Simulation summary

wurtzite aluminum nitride in P6_3mc, aluminum-site yttrium, charge +1, spin 1/2, about Cs symmetry, nucleus: Al with 4 N at 1.87 to 1.90 Å, 4.53 Å from the atom with the most spin, mean of 2 alike; HSE06; ²⁷Al quadrupolar coupling constant: -2.77 MHz; nuclear quadrupole coupling asymmetry η: 0.48; atomic spin population (Voronoi partitioning): 0.005 electrons; l = 1 component of the spin population in the atom's PAW sphere: 0.004 electrons; d-projected spin magnetization within the atom's PAW sphere: 0.002 electrons